Calculated properties

Q: What does HSE give for ordered Hf0.75Zr0.25N (No. 65)?
A: The average DOS within approximately ±0.2 eV of the Fermi level is 0.223 states/eV per atom.

Task: estimate the r2SCAN+rVV10 result for RbCrSe2 (No. 160).
Answer: volume 26.3 Å^3/atom